DFT results

RPBE//rev-vdW-DF2 run on CHC(O)CCHO* → CHCC(CH)O* + O* on Ir(100) (remark: the barrier may be too low, as DFT didn't follow the whole path) finished: forward activation barrier from the adsorbed reactant = 1.07 eV